Simulation summary

With r²SCAN on r²SCAN+rVV10 geometries, we obtain for the reaction Si-H + H2O → Si-OH + H2 of one molecule with one Si-H bond in hydrogenated amorphous Si network (H12Si108) in which 10% of the atoms are H (at one 1.5 Å bond picked as typical, with the attacked Si bonded to 2 H and 2 Si, and the leaving H to 1 Si) (remark: the same calculation in r2SCAN+rVV10 missed its lab check on reaction energies; a learned potential made the glass; some cells of the glass have a lower form) a reaction energy E_rxn (w.r.t. the isolated molecule and bare glass, by-product outgassed, negative if downhill) of -0.56 eV.
Calculations on MoO(OH)Cl2(ads) → MoO2Cl2(ads) + H(ads) on Si-terminated Mo5Si3(110) with RPBE//rev-vdW-DF2 (remark: this method puts whole depositions too far uphill; a bond is so stretched that an adsorbate may be little more than its pieces) yield a reaction energy with each species adsorbed separately of 0.45 eV.